When the reaction SiF3I* → SiF3* + I* on Si-terminated PtSi(011) (axes b < a < c) is calculated with r2SCAN+rVV10//rev-vdW-DF2 (remark: the same calculation in rev-vdW-DF2 missed its lab check), the activation barrier relative to the adsorbed reactant is 0.32 eV and the Ea,app (from the gas-phase reactant) is -0.08 eV.